Formula	Symmetry	System	Functional	Remark	Result
Sr2PdGa3	P-6m2	(11-20) surface, 8.7 Å film	LDA	-	work function φ 3.56 eV
Al3 As2 In4 Sb5	No. 8	In-site Pb (Pb_In) (site 3 of 4), 1 out of 12	rMS-RPBEl	-	calculated gap between the highest occupied and lowest unoccupied levels 0.000 eV
Ni1 Pd4 Pt1	No. 1	-	EAM (force field)	doubtful: the cell and its end members may not have kept one structure	Pd2Ni–Pd2Pt mixing energy (C2/m endmembers as reference) -3.747 meV per atom
As1 Cs1 H2	No. 8	(010) surface plane, film thickness 5.9 Å	WC	-	CBM depth below vacuum 0.95 eV
Ta5Ga2C3	R-3m	-	r2SCAN+SOC	-	DOS within ~0.4 eV of EF 0.254 states/eV per atom
KAuCl2	C2/m	(100) surface, 12.2 Å film	GGA-PBEsol	-	calculated energy band gap 3.58 eV
Ge1 Mn1 Zr1	No. 139	-	PET-OMat-S (machine-learned potential)	-	frequency of the lowest Γ-point optical mode (negative values denote imaginary frequencies) 120.0 cm^-1
Nb1 Ti8	No. 139	(110) surface plane, film thickness 18.4 Å	r²SCAN	-	DOS within ~0.2 eV of EF 1.717 states/eV per atom
Cr1 Rh3	No. 194	(0001) surface plane, film thickness 4.2 Å	mBEEF	doubtful	DOS within ~0.2 eV of EF 1.205 states/eV per atom; spin polarization near EF 40.42 %; maximum local spin moment 3.430 μ_B
Ir1 Rh2 Ti1	No. 123	-	GGA-PBEsol	-	average volume per atom 13.8 Å³ per atom
Hf2SeTe3	Pm	sheet, 2 layers	r2SCAN+D3(BJ)	-	work function φ 4.88 eV
Ag1 Ge1 Ni1 Sr1	No. 129	(100) surface plane, film thickness 7.9 Å	r²SCAN	-	DOS within ~0.2 eV of EF 0.458 states/eV per atom